Computed values

TaRuCoGa in P-43m; PBEsol; D_calc 12.57 g/cc; average nearest-neighbor distance 2.566 angstrom; length of lattice vector a 6.009 angstrom